ZnGaAlS₄ in I-4, (1 0 2) facet; r²SCAN; γ_surf: 0.7 J m-2
P₄O₃S₆ in P2₁/m, (1 2 -1) facet; r2SCAN+D4; γ_surf: 0.1 J m-2